According to r²SCAN+D3(BJ)-ATM, the Vac_Ru⁰ defect in NbRuGe (P-6m2) (36-atom supercell, referenced to the pure elements) (remark: doubtful) has a formation enthalpy of 2.39 eV.
According to DFT-LDA, the B_i⁰ defect in TaTi2C2Si (P-3m1) (48-atom supercell, referenced to the pure elements) (remark: doubtful: it includes the strain energy of another functional's geometry) has a formation enthalpy of 0.84 eV.